Calculated properties

r2SCAN+rVV10 with HSE06 band edges gives CuZn(110)/AlN(10−10) a Schottky barrier to the conduction band of 3.06 eV.